Computed values

| Compound | Case | Theory | Remark | Be 1s BE shift due to initial-state effects, relative to the Be-on-Si defect at q = -2 [eV] | Final-state component of the Be 1s CLS (vs. Be_Si with q = -2) [eV] |
|---|---|---|---|---|---|
| 4H-SiC | Ga_{Si}–Be_{Si} center, 4H polytype, charge -1, on the Si site with 4 C at 1.89 to 1.90 Å, atom: Be with 4 C at 1.82 to 2.20 Å, part of the defect | r2SCAN ΔSCF | such values missed their lab check, which had only other elements; the ground state's spin is unsure; functionals differ on Be's initial-state shifts | 0.76 | 0.02 |